Computed values

Formula, System, Method, Remark, "Relaxation energy (charge 0, from the geometry of charge -1) [eV]"
α-alumina, "interstitial Pt atom, net magnetization 0 μB (q = 0), 1 μB (q = -1), metastable geometry for q = 0", DD-r2SCAN, one charge is never the lowest (negative U); such values missed their lab check, 1.61